Calculated properties

| crystal | symmetry | method | remark | highest zone-center phonon frequency [cm-1] |
|---|---|---|---|---|
| NaBaVF6 (sodium barium vanadium fluoride) | P312 | PBEsol | without LO-TO splitting | 518 |